- PbSnS2 (Amm2): r2SCAN-L (remark: doubtful: it includes the strain energy of another functional's geometry) formation energy -0.59 eV per atom